Computed values

Calculations on a parallel bilayer of SnSe2 on GaSe with its upper layer shifted 5/12 of the cell's long diagonal from AbbA AbC stacking (sites lettered from the bottom, anions in capitals, strained to a common lattice, AbbA BcA is at 1/3) with r²SCAN+rVV10 (remark: not checked against measurements) yield a stacking energy relative to AbbA BcA of 8.60 meV per unit cell, an interlayer spacing d (between the facing atomic planes) of 3.304 Å and a change in electrostatic potential from the bottom vacuum to the top vacuum of -55.3 mV.